the gas-phase dissociation BCl2(Me-amd) → BCl2 + Me-amd, Me-amd: N,N'-dimethylacetamidinato; PBE0-D3(BJ)//ωB97X-D3(BJ) (remark: not checked against measurements); dissociation energy at 0 K 5.25 eV
clean surface of amorphous InGaZnO₄ following hydrogen adsorption to a coverage of 15.5 atoms/nm², 1.16 nm² cell; r²SCAN+rVV10 (remark: a rebuilt layer, which a real surface needn't reach; electrons probably enter the slab's conduction band, so it's sensitive to the cell and method; from a provisional projection; one patch of a glass that a learned potential made); ⟨ICOHP⟩ of intact Ga–O back bonds, before modification, surface Ga sites taking up 1 added H -5.36 eV; mean ICOHP of remaining gallium–oxygen back bonds after the modification at surface Ga attached to 1 added H -4.98 eV
one H2 molecule on free-standing monolayer 1H-WSe2 with two Se vacancies, one in each face and as close as they can be, at the transition state for passing through; r²SCAN+rVV10 (remark: the gas bonds to the opening on its way, and may stay there; the molecule splits and forms again on the way; the molecule can also react with the sheet); computed electronic bandgap at the Gamma point (periodic sheet, 79 atoms) 0.78 eV
gas-phase reaction AgCl(OH2) → AgCl + H2O; ωB97M-V//PBE0-D3(BJ) (remark: not checked against measurements); ΔH_diss(298 K) of the bond 69.8 kJ/mol; reaction Gibbs free energy at 298 K and 1 bar 34 kJ/mol; reaction Gibbs free energy at 500 K and 1 bar 9 kJ/mol; reaction Gibbs free energy at 700 K and 1 bar -16 kJ/mol
aluminium (Fm-3m), pair of substitutional cobalt (replacing aluminum) and interstitial oxygen atoms, 108-site supercell, 2.10 Å apart, sharing no host neighbours, O beside 3 Al; r2SCAN meta-GGA; nearest O–Al separation 1.82 angstrom
amorphous indium gallium zinc oxide with an atomic ratio of In:Ga:Zn = 1:3:2, O atom (bonded to 2 In, 1 Ga and 1 Zn; 3.94 Å from the defect) at interstitial H (charge +1; as a hydroxyl; nearest metals Zn at 2.4 Å, In at 2.5 Å, In at 2.8 Å, Ga at 2.9 Å and Zn at 2.9 Å); LAK on r²SCAN geometries (remark: such values missed their lab check; a learned potential made the glass); ¹⁷O quadrupole coupling C_Q (eQV_zz/h) -3.05 MHz
Ni3Sn2 (Pnma), r2SCAN structure, axes b < a < c; DFT (PBEsol); G/A (ballistic) across (111) 0.520 ×10¹⁵ S/m²
gas-phase reaction SEt2 → SEt + Et; CCSD(T)//PBE0-D3(BJ) (remark: not checked against measurements); ΔH_diss(298 K) of the bond 300.2 kJ/mol
single Ru adatom on Cu(1 ML, pseudomorphic)/Rh(111); DFT (PBEsol) (remark: not checked against measurements; the adatom is metastable, as it's lower once it enters or rearranges the surface; it may sink or react before it hops; it's partly embedded in the top layer; functionals disagree on its spin; the added element's arrangement is assumed); ΔE_hop, easy direction 0.580 eV; activation barrier for atomic exchange between the adatom and the surface layer 0.122 eV
I adatom on free-standing monolayer 2H-MoS₂; r²SCAN+rVV10; ground-state charge for electron chemical potential at midgap 0.00 e
the third intermediate in the aqueous cleavage of the Si-Ge bond of Si(GeH3)(OH)2-GeH3 (a cluster model of SiGe) by H2F3⁻, 3 further explicit waters, etchant at 1 mol/L, associative path; at this point: with the bond broken and a new group on the center; B3LYP-D4/C-PCM; r(Si–Ge_leaving) 4.270 angstrom; new-bond length d(Si–F) 1.627 angstrom; ∠(new bond, bond to LG) 145 degrees
breakdown of Ru(PF₂)₂(PF₃) already adsorbed on ruthenium (0001) into Ru(PF₂)(PF₃)* and PF₂*; r²SCAN+rVV10//rev-vdW-DF2 (remark: this method puts whole depositions too far uphill; a ligand is bound by another atom than usual); reaction energy with each species adsorbed separately 0.19 eV
SiF₃N(CH₃)₂(a) → SiF₂N(CH₃)₂(a) + F(a) on the Si-terminated (112) face of the tetragonal polymorph of WSi₂; rev-vdW-DF2 (remark: this method missed its lab check; the saddle has no imaginary mode on a rigid slab); intrinsic activation energy of the surface step, from the adsorbed reactant 0.49 eV; energy of the activated complex relative to the reactant in the gas phase -0.35 eV
an isolated pair of neutral Zn and Se atoms, lowest electronic state found, relative to the separate atoms; scalar-relativistic ωB97M-V (remark: not checked against measurements); E_int at R = 0.25 Å 10372.4 eV; E_int at R = 0.3 Å 6835.8 eV; E_int at R = 0.35 Å 4506.6 eV; E_int at R = 0.4 Å 3097.2 eV; E_int at R = 0.45 Å 2220.8 eV; E_int at R = 0.5 Å 1622.1 eV
substitutional Rh at the Ni site 4.2 Å below the Al/Ni-terminated NiAl(110) surface; r²SCAN+rVV10 on rescaled rev-vdW-DF2 geometries (remark: the same calculation in rev-vdW-DF2 missed its lab check on pure metals); substitution energy of Rh for Ni relative to solid Rh and ferromagnetic bulk Ni -0.70 eV
LuNiB₄ (Pbam), r2SCAN structure, axes c < a < b; r2SCAN meta-GGA; G/A (ballistic) across (111) 0.540 ×10¹⁵ S/m²